Calculated properties

AlCuBaSi$_{2}$S$_{7}$ in #144
functional: r²SCAN
cell volume per atom: 22.1 Å³ per atom

Zn$_{4}$TeS$_{3}$ in #121
functional: r²SCAN
cell volume per atom: 21.6 Å³ per atom

Ru$_{2}$La$_{2}$Si$_{2}$O in #115
functional: PBEsol
cell volume per atom: 18.8 Å³ per atom

HfZr3Si8 in Pmm2
functional: r²SCAN
cell volume per atom: 16.6 Å³ per atom

Al$_{3}$CuHf$_{5}$ in #193
functional: r²SCAN
cell volume per atom: 18.9 Å³ per atom

IrErB$_{4}$ in #55
functional: r²SCAN
cell volume per atom: 10.1 Å³ per atom

InMgIO$_{6}$ in #150
functional: r2SCAN+rVV10
cell volume per atom: 11.5 Å³ per atom

Ta$_{2}$Zr$_{2}$SiB$_{6}$ in #187
functional: r²SCAN
cell volume per atom: 11.0 Å³ per atom